First-principles data

Q: What does harmonic transition-state theory on RPBE//rev-vdW-DF2 give for the bond scission of adsorbed Mo(PF₃)₅ that gives Mo(PF₃)₄* and PF₃* on the Si-terminated (110) surface of Mo₃Si?
A: The log10(k_rev/s⁻¹) at 300 °C, per site at unit coverages is -5.0.

Task: estimate the HSE06-D3(BJ) on r²SCAN+rVV10 geometries result for one H2O molecule on free-standing monolayer 1H-MoS2 with two S vacancies, one in each face and as close as they can be (dissociated and chemisorbed) (remark: one such state, which may not be the lowest).
Answer: total spin magnetic moment 2 Bohr magnetons, size of the largest atomic moment that opposes the main one (in its PAW sphere) 0.11 μB, size of the largest atomic moment (in its PAW sphere) 0.66 μB and theoretical occupied–unoccupied gap at the Brillouin-zone centre (79-atom periodic sheet) 1.54 eV

Task: estimate the HSE06 hybrid DFT result for one Cl atom replacing one O atom in amorphous In-Ga-Zn oxide (In:Ga:Zn atomic ratio 1:3:6) (remark: a learned potential made the glass; not checked against measurements; some of its traps are shallow in r2SCAN, and may ionise in a larger cell).
Answer: σ of ε(+1/-1) over sites 0.43 eV

Task: estimate the r²SCAN ΔSCF on r²SCAN+rVV10 geometries result for a Mo atom (in Cl2HMoO2; bonded to 2 O, H and 2 Cl, and to Ge of the surface) of reacted MoO2Cl2 (split into Cl2MoO (on Ge and H) and O (on Ge and Si)) on OH/H-terminated Si₀.₅Ge₀.₅(100) (OH on Si and H on Ge of each dimer, alternating sides along the row) (surface concentration Γ = 0.82 nm⁻²) (remark: not checked against measurements; one random arrangement of the alloy; other products may be lower; less sure for a transition metal in a compound).
Answer: initial-state ΔBE of Mo 3d5/2 (reference: Mo bonded to 2 O and 2 Cl in MoO₂Cl₂ vapor) -2.36 eV

Q: What does ωB97M-V//ωB97X-D3(BJ) give for gaseous TaO2Cl (name: chlorodioxotantalum)?
A: The O 2p contribution to the orbital from which the electron is removed in vertical ionisation is 97 % and the √⟨r²⟩ of the orbital emptied upon vertical ionization is 1.6 Å.

Task: estimate the HSE06 on r²SCAN geometries result for an extra Co atom in hydrogenated amorphous silicon carbonitride (SiCN:H) with 39% H (mean over cells' lowest sites) (remark: not checked against measurements; the glass is a bond-switching model).
Answer: (+1/0) CTL above the VBM 2.40 eV

Q: What does HSE06 on r²SCAN geometries give for an In atom (bonded to 5 O; 2.82 Å from the defect) at interstitial H (charge +1; as a hydroxyl; nearest metals Zn at 2.5 Å, Ga at 2.6 Å, Zn at 2.6 Å, In at 2.6 Å and In at 2.8 Å) in a-InGaZnO₄ at a low density of 4.75 g/cm³ (remark: such values missed their lab check, which had only other elements; a learned potential made the glass)?
A: The C_Q(¹¹⁵In) is 110 MHz.

Task: estimate the r2SCAN meta-GGA result for a freestanding 0.46-nm-diameter nanowire oriented along the [010] direction of platinum silicide (Pnma) (Pt₂Si₂ per period, 4 atoms in total) (remark: the relaxation wasn't fully converged; magnetic here, unlike the bulk, perhaps spuriously; functionals differ widely on its moments; its moments gain little, and may vanish with more k-points).
Answer: maximum atomic magnetic moment 0.21 Bohr magnetons, algebraically smallest magnetic moment on any atom (largest moment defined as positive) 0.15 Bohr magnetons and net magnetic moment per 4-atom cell (sum of atomic moments) 0.72 Bohr magnetons

Q: What does DFT (PBEsol) give for a single Ir adatom at a B-type step on Ir(111) with Zn in every other edge site (remark: the same calculation in r2SCAN+rVV10 missed its lab check on metal adatoms; the adatom is metastable, as it's lower once it enters or rearranges the surface; the added element's arrangement is assumed)?
A: The adsorption energy of the adatom attached to the step from the lower terrace, free-atom reference (negative = bound) is -7.172 eV.

Q: What does ωB97M-V//ωB97X-D3(BJ) give for gaseous MoBr5⁻ (anion of: molybdenum pentabromide)?
A: The ground-state multiplicity is 3.

Q: What does rev-vdW-DF2 give for RhCp(CO)2 adsorbed on Rh(111)?
A: The adsorption-induced change in zero-point energy is -0.02 eV, the adsorbate net charge from Bader charge analysis is -0.07 e, the ΔΦ upon adsorption (1 adsorbate per 1.57 nm²) is -0.61 eV and the highest harmonic vibrational frequency of the adsorbate is 3162 cm⁻¹.

Q: What does B2GP-PLYP-D3(BJ)//ωB97X-D3(BJ) give for the gas-phase dissociative ionization e⁻ + CH2=NH → CH2 + NH⁺ + 2 e⁻ (parent molecule: methanimine) (remark: this method's mean absolute error is over its lab check's limit; a ground state's spin is unsure)?
A: The minimum energy thermochemically required for the reaction at 0 K is 20.12 eV.